formula, space group, system, method, remark, result
low-density a-InGaZnO₄ (ρ = 5.24 g/cm³), -, "O atom (bonded to 2 Ga and 1 Zn; 2.72 Å from the defect) at interstitial H (charge +1; as a hydroxyl; nearest metals In at 2.6 Å, In at 2.7 Å, Ga at 3.0 Å, Ga at 3.1 Å and Zn at 3.1 Å)", r2SCAN, "not checked against measurements; a learned potential made the glass; without the cell's charged background, about 0.2 eV higher per unit of positive charge; with the core hole its sign may differ", "ΔEB(O 1s, initial state) with respect to the pristine-film O average 0.16 eV; initial-state O 1s core-level binding energy shift relative to the same atom in the defect-free structure 0.35 eV"
hexagonal NbSi₂, P6₂22, "freestanding 0.66-nm-thick (0001)-oriented thin film, 3 ML, T = 300 K, I ∥ [112̄0]", r2SCAN, not checked against measurements, G_ball/W (ΔEF = -0.2 eV) 5.29 G₀/nm; G_ball/W (ΔEF = -0.1 eV) 4.08 G₀/nm; G_ball/W (ΔEF = +0.1 eV) 5.11 G₀/nm; G_ball/W (ΔEF = +0.2 eV) 5.06 G₀/nm
c-BN, -, "Si-for-B substitution (Si(B)), 1E20 defects/cc, defect charge +1, free-carrier scattering off", r²SCAN + T-matrix and Boltzmann transport, this method missed its lab check on dopants that give free carriers; the defect's scattering is probably a little low, average inverse relaxation time for phonon-defect scattering at 3 THz 0.060 ns⁻¹; average inverse relaxation time for phonon-defect scattering at 4 THz 0.20 ns⁻¹; average inverse relaxation time for phonon-defect scattering at 6 THz 1.3 ns⁻¹; average inverse relaxation time for phonon-defect scattering at 8 THz 6.3 ns⁻¹; average inverse relaxation time for phonon-defect scattering at 12 THz 130 ns⁻¹; average inverse relaxation time for phonon-defect scattering at 16 THz 94 ns⁻¹
"one Au atom on suspended single-layer h-BN with a 21.8° tilt GB made of 5-7 rings, N-N bonded", -, at the top of the penetration barrier, r²SCAN+rVV10, -, "vertical displacement from the sheet midplane, upward positive 1.01 Å; Au Bader charge 0.30 e; Hirshfeld moment on Au 0.20 μ_B; net spin magnetization 1 μ_B; r_min(Au–N) 2.01 Å; r_min(Au–B) 2.11 Å"
gas-phase reaction RhCp(CO)(NMe3) → RhCp(CO) + NMe3, -, -, ωB97M(2)//PBE0-D3(BJ), not checked against measurements; a ground state's spin is unsure, "bond dissociation enthalpy, ΔH_298 159.2 kJ/mol"
elementary step MoO(NH)(OH)* → MoO(NH)* + OH* on the Mo/N termination of β-Mo₂N(001), -, -, harmonic transition-state theory on r²SCAN+rVV10//rev-vdW-DF2, the same calculation in rev-vdW-DF2 missed its lab check on barriers; the program warned about an electronic state, "log10(k1/s⁻¹), forward step, T = 200 °C 7.5; log10(k1/s⁻¹), forward step, T = 300 °C 8.5; log10(k1/s⁻¹), forward step, T = 400 °C 9.1; log10 of the site-normalized backward rate constant in s⁻¹ at unit coverages, 300 °C 8.0"
scission of the Si-N bond of Si(NH₂)(OH)₂-NHSiH₃ (a Si3N4 model cluster) by HF₂⁻ in aqueous solution, -, "with 3 extra explicit water molecules and 1 M etchant, via an associative route", ωB97M-V/SMD//B3LYP-D4, this method missed its lab check, free energy of the product complex with respect to the isolated reactants at 25 °C -47.5 kJ/mol
"initially bare α-quartz SiO2(0001), closed by siloxane bridges, after adsorbing 3.5 HCl per nm²", -, 1.44 nm² cell, r²SCAN+rVV10, "a rebuilt layer, which a real surface needn't reach", average Bader charge on added H atoms coordinated to 1 O 0.62 e; average H-O distance for added H with 1 bonded O neighbors 0.963 Å
amorphous phase of In-Ga-Zn-O with 5:1:3 cation stoichiometry, -, "Zn atom (bonded to 5 O; 3.70 Å from the defect) at interstitial H (charge -1; as H on metal; nearest metals In at 1.8 Å, Zn at 1.9 Å, In at 2.7 Å, Zn at 2.8 Å and Zn at 3.6 Å)", LAK on r²SCAN geometries, such values missed their lab check; a learned potential made the glass; usually not the lowest form at this charge, electric quadrupole interaction constant C_Q(⁶⁷Zn) 19.8 MHz
gaseous NEt⁻, -, anion of: ethylnitrene, ωB97M-V//ωB97X-D3(BJ), -, lowest-energy spin multiplicity 2
amorphous Al₂O₃ with 7.2×10¹⁴ OH/cm², -, "reaction O-H* + ZnEt2 → O-ZnEt* + C2H6 (ZnEt2 = diethylzinc), 1.11 nm² surface unit cell, gas-phase pressure of 10 Pa", transition-state theory on optB88-vdW//r²SCAN+rVV10, not checked against measurements; one patch of a glass that a learned potential made; the slab has a lower form, "Ea,des of the gaseous product at 250 °C (Arrhenius) 0.23 eV; log10 of the rate coefficient for desorption of the gaseous product in s⁻¹ at 250 °C 12.7"
wurtzite GaN alloyed with Sc at 33.3% of the cation sites, -, "cell relaxed to zero stress, single Ga₃₂Sc₁₆N₄₈ SQS, all units switched together via the layered hexagonal phase", LDA, not checked against measurements, "activation barrier for ferroelectric switching 180.8 meV per formula unit; ΔE between final and initial polarization states, E_final − E_initial, with dopants kept on their original sites 0.6 meV per formula unit"